| formula | symmetry | case | theory | remark | result |
|---|---|---|---|---|---|
| Si-doped ZnO (P63mc, 2.78% of Zn sites substituted, 1.2×10²¹ cm⁻³) | - | periodic dopants in the neutral charge state, lattice vectors of the r2SCAN-relaxed undoped host, spin-orbit effects omitted | HSE06 on r2SCAN geometries | not checked against measurements | E<sub>F</sub> − E<sub>C</sub> (undoped host with the same number of electrons in jellium) 1.751 eV |
| Rh self-diffusion along the Σ3 (112)[1-10] symmetric tilt grain boundary in fcc Rh | - | - | DFT (PBEsol) | the same calculation in r2SCAN missed its lab check | activation energy Q for diffusion parallel to [1-10], incl. any defect formation 2.69 eV; activation energy Q for diffusion parallel to [11-1], incl. any defect formation 2.48 eV; activation energy in the easiest direction minus the bulk value -1.60 eV |
| LaSi<sub>2</sub> | I4<sub>1</sub>/amd | lanthanum-site vacancy (V<sub>La</sub>) | RPBE + transition-state theory with r2SCAN vibrations | the same calculation in r2SCAN missed its lab check on diffusion in compounds; a lower path may exist | base-10 logarithm of the point-defect diffusivity (cm²/s) at 300 °C for migration within the basal plane -26.8 |
| reactant complex of the gas-phase ligand exchange Mo(CH2CHCH2)Cp(CO)2 + Al(CH3)3 → Mo(CH2CHCH2)(CH3)(CO)2 + Al(CH3)2Cp | - | 2S+1 = 1 | ωB97X-D3(BJ) | - | entropy difference ΔS vs. free reactants (298 K, 1 bar) -175.9 J/(mol K); bond length d_O–Al of the additional bond between the two reacting species 2.10 angstrom; O-Al MBO (additional reactant–reactant bond) 0.34; Hirshfeld fragment charge (first reactant) 0.26 e |
| near-interface Si vacancy in a pseudomorphic Si<sub>0.75</sub>Ge<sub>0.25</sub>/Si(001) heterostructure | - | 4.8 Å on the Si side of interface 1, site bonded to 4 Si atoms | HSE06 hybrid DFT | one site in one model | total spin magnetic moment (q = -2) 0.00 Bohr magnetons; minimum Si–Si distance across the vacancy (q = -2) 2.63 angstrom |
| 3C-SiC | F-43m | Cr on Si's site, neutral, 2 unpaired electrons, 1e20 defects/cm³ | r2SCAN + T-matrix and Boltzmann transport | this method missed its lab check; leaves out scattering by the defect's spin or reorientation; may not be converged in the phonon mesh | 200 K lattice thermal conductivity 452 W/mK; 400 K lattice thermal conductivity 216 W/mK; 600 K lattice thermal conductivity 146 W/mK |
| Cl on O's site in amorphous In-Zn oxide (In:Zn = 2:1) | - | mean over sites | DD-PBE0 | a learned potential made the glass; not checked against measurements | ΔE for filling V_O with ½Cl<sub>2</sub> (q = +2 → +1, E<sub>F</sub> = E<sub>CBM</sub>, negative if favorable) -1.58 eV |
| amorphous Ga2O3 | - | O atom (neighbours Ga at 1.84 Å (which has 5 O), Ga at 1.93 Å (6 O), Ga at 2.12 Å (5 O), Ga at 2.15 Å (5 O)), defect-free, quenched sample 1 | HSE06 ΔSCF on r2SCAN geometries | not checked against measurements; a learned potential made the glass | O 1s BE shift vs. mean O BE of the defect-free film -0.24 eV |
| antipolar orthorhombic (Pbca) HfO<sub>2</sub> co-doped with 6.25 cat.% La and 3.12 cat.% Mo | - | cell and ions relaxed to zero stress, single Hf<sub>29</sub>La<sub>2</sub>MoO<sub>64</sub> SQS cell | r2SCAN+rVV10 | - | effective coordination number around O 3.3; mean bond length at O sites 2.130 angstrom |
| reaction Ir(cyclo[CCH2CH2CHCHCH2CH2CH])* → Ir* + cyclo[CCH2CH2CHCHCH2CH2CH]* on Ir(111) precovered with 3.9 C per nm² | - | slab cell with a surface area of 1.03 nm² | optB88-vdW//rev-vdW-DF2 | this method puts whole depositions too far uphill; the layer rearranges into a higher form than its reference, and a lower one may exist; the search may have missed a lower arrangement of the layer | reaction energy with each species adsorbed separately 1.61 eV |
| non-crystalline Si<sub>3</sub>N<sub>4</sub> with 4.3 surface NH<sub>2</sub> and 4.3 surface NH per square nanometer | - | reaction N-H* + HfCp2Me2 → N-Hf(C5H5)2Me* + CH4 (HfCp2Me2 = bis(cyclopentadienyl)dimethylhafnium) at a full inhibitor layer of acetylacetone (enol) (bound by Hacac + NH2* → C5H7O2* + NH3; 3.4 per nm²), less one molecule per cell,, 1.16 nm² surface unit cell, gas-phase pressure of 10 Pa | transition-state theory on rev-vdW-DF2//r2SCAN+rVV10 | not checked against measurements; its edge-sharing tetrahedra may be unusually reactive; one patch of a glass that a learned potential made; the slab has a lower form; with estimated vibrations | Arrhenius activation energy of the reaction from the adsorbed state at 250 °C 2.74 eV; log10 of the first-order rate constant for reaction of the adsorbed species, in s⁻¹, at 250 °C -15.5; log k<sub>b</sub> (base 10, backward reaction, s⁻¹) at 250 °C -1.9; log10 of the fraction of impinging molecules that react at 250 °C -27.7 |
| neutral Li atom interacting with a neutral I atom in vacuum | - | spin-polarized (unrestricted), lowest state found | scalar-relativistic r2SCAN | - | ⟨S²⟩ value at R = 0.1 Å 2.00; ⟨S²⟩ value at R = 0.125 Å 2.00; ⟨S²⟩ value at R = 0.15 Å 0.82; ⟨S²⟩ value at R = 0.2 Å 0.00; ⟨S²⟩ value at R = 0.25 Å 0.00; ⟨S²⟩ value at R = 0.3 Å 0.00 |